Calculated properties

With LAK on r2SCAN geometries, we obtain for an O atom (neighbours Ga at 1.86 Å (which has 4 O), Ga at 1.98 Å (5 O), Ga at 2.04 Å (5 O), Ga at 2.28 Å (4 O); 4.73 Å from the defect) at an O vacancy (charge +1; the missing O was bonded to 2 Ga and 1 Zn; nearest metals Ga at 1.7 Å, Ga at 2.5 Å, Zn at 2.8 Å, Ga at 3.4 Å and Ga at 3.6 Å) in amorphous Ga-Zn-O with Ga:Zn = 5:1 (remark: a learned potential made the glass; it may ionize in a larger cell; this form is never the stable one in HSE06) a s-projected atomic spin population (PAW sphere) of 0.009 electrons and a spin-up minus spin-down p occupancy of the atom's PAW sphere of 0.045 electrons.